Simulation summary

crystal  space group  theory  polycrystalline longitudinal elastic wave velocity vl [km/s]  aggregate shear-wave velocity VS [km/s]  Debye temperature from elastic wave velocities [K]
monoclinic Co7Nb2  No. 12  DFT (PBEsol)  6.128  3.084  454.1
inverse perovskite SnSr3O  -  optPBE-vdW  4.460  2.780  301.4
antifluorite dimagnesium carbide  -  DFT (PBEsol)  9.008  5.724  791.0
InGaAlP3  Cc  DFT (PBEsol)  5.931  3.320  393.6
cubic AlPtMnTi  No. 216  MACE-MPA-0 (machine-learned potential)  5.028  2.637  364.5
trigonal BiPbSbO6  No. 149  optB88-vdW  4.283  2.217  292.5
monoclinic SnGeSi4N8  No. 6  MACE-MPA-0 (machine-learned potential)  8.284  4.289  626.0
half-Heusler IrTaGe  -  PET-MAD-S 1.6 (machine-learned potential)  4.628  2.396  304.9